Calculated properties

PtAl2 (Fm-3m), Sc migration by the vacancy mechanism, on Al's site, paired with a vacancy of Al | optB86b-vdW on r2SCAN geometries (remark: not checked against measurements) | binding energy of the solute–vacancy pair (positive values mean binding) 0.17 eV
cubic AlRu (Pm-3m, no. 221), vacancy-assisted Ge migration, Ge substituting for Ru together with an Ru vacancy as the initial state, whose lowest-energy solute-vacancy complex places Ge on an Al site | optB86b-vdW on r2SCAN geometries (remark: not checked against measurements; the host rearranges differently round the pair and the lone vacancy) | binding energy of the solute–vacancy pair (positive values mean binding) 0.52 eV
tetragonal Al3Ru2 (I4/mmm, no. 139), vacancy-assisted Bi migration, Bi substituting for Ru together with an Ru vacancy as the initial state, whose lowest-energy solute-vacancy complex places Bi on an Al site | optB86b-vdW on r2SCAN geometries (remark: not checked against measurements; the host rearranges differently round the pair and the lone vacancy) | binding energy of the solute–vacancy pair (positive values mean binding) 0.65 eV
tetragonal IrO2 (P4_2/mnm, no. 136), vacancy-assisted Li migration, replacing iridium, with an iridium-site vacancy as its partner | optB86b-vdW on r2SCAN geometries (remark: not checked against measurements; a structure wasn't relaxed in its final electronic state) | binding energy of the solute–vacancy pair (positive values mean binding) 0.02 eV
trigonal NV2 (P-31m, no. 162), vacancy-assisted Fe migration, replacing vanadium, with a vanadium-site vacancy as its partner | r2SCAN (remark: not checked against measurements) | binding energy of the solute–vacancy pair (positive values mean binding) 0.26 eV
orthorhombic Ni2Si (Pnma, no. 62), vacancy-assisted Mg migration, at a Ni lattice site with a paired Ni vacancy, cell axes ordered b < a < c | RPBE on r2SCAN geometries (remark: not checked against measurements) | binding energy of the solute–vacancy pair (positive values mean binding) 0.27 eV
CoSi2 (Fm-3m), Y migration by the vacancy mechanism, on Co's site, paired with a vacancy of Co | r2SCAN (remark: not checked against measurements; the host rearranges differently round the pair and the lone vacancy; in the lowest pair an atom of Si has filled the Co vacancy and left its own site empty) | binding energy of the solute–vacancy pair (positive values mean binding) 1.66 eV
cubic AlRh (Pm-3m, no. 221), vacancy-assisted Ta migration, replacing aluminum, with an aluminum-site vacancy as its partner | RPBE on r2SCAN geometries (remark: not checked against measurements; may not be converged with the cell's size) | binding energy of the solute–vacancy pair (positive values mean binding) 0.17 eV
trigonal Al3Ni2 (P-3m1, no. 164), vacancy-assisted La migration, replacing nickel, with a nickel-site vacancy as its partner | r2SCAN (remark: not checked against measurements; the host rearranges differently round the pair and the lone vacancy; in the lowest pair an atom of Al has filled the Ni vacancy and left its own site empty) | binding energy of the solute–vacancy pair (positive values mean binding) 1.29 eV
cubic AlOs (Pm-3m, no. 221), vacancy-assisted Be migration, replacing osmium, with an osmium-site vacancy as its partner | optB86b-vdW on r2SCAN geometries (remark: not checked against measurements) | binding energy of the solute–vacancy pair (positive values mean binding) 0.29 eV
hexagonal AlCTi2 (P6_3/mmc, no. 194), vacancy-assisted Nb migration, replacing aluminum, with an aluminum-site vacancy as its partner | PBEsol on r2SCAN geometries (remark: not checked against measurements) | binding energy of the solute–vacancy pair (positive values mean binding) 0.08 eV
tetragonal Si2W (I4/mmm, no. 139), vacancy-assisted Re migration, replacing tungsten, with a tungsten-site vacancy as its partner | optB86b-vdW on r2SCAN geometries (remark: not checked against measurements; may not be converged with the cell's size; a structure wasn't relaxed in its final electronic state) | binding energy of the solute–vacancy pair (positive values mean binding) 0.13 eV